Calculated properties

According to harmonic transition-state theory on r²SCAN+rVV10//rev-vdW-DF2, the reaction Rh(EtCp)(cod)* → Rh(cod)* + (EtCp)* on Rh(211) (cod: 1,5-cyclooctadiene) (remark: the same calculation in rev-vdW-DF2 missed its lab check on barriers; the barrier may be far too high, as the path may not begin at the reactant's lowest pose; the slab's lower magnetic state isn't used) has a log10 of the forward rate coefficient in s⁻¹ at 200 °C of 8.2, a log10 of the forward rate coefficient in s⁻¹ at 300 °C of 9.1, a log10 of the forward rate coefficient in s⁻¹ at 400 °C of 9.7, a log10 of the backward rate constant in site⁻¹ s⁻¹ at 300 °C and unit coverages of -6.6 and a log10 of the fraction of gas-phase collisions with the surface that lead to reaction at 300 °C of 0.0.

At the harmonic transition-state theory on RPBE//rev-vdW-DF2 level, the reaction [CH3][N]1[Si]2[N]([CH3])[C]12[CH3]* → cyclo[C(CH3)N(CH3)SiN(CH3)]* on Ru(10-11) (remark: a bond is so stretched that an adsorbate may be little more than its pieces; the barrier may be far too high, as the path may not begin at the reactant's lowest pose; further bonds break past the saddle) shows a log10 of the forward rate coefficient in s⁻¹ at 200 °C of 9.3, a log10 of the forward rate coefficient in s⁻¹ at 300 °C of 10.1 and a log10 of the forward rate coefficient in s⁻¹ at 400 °C of 10.6.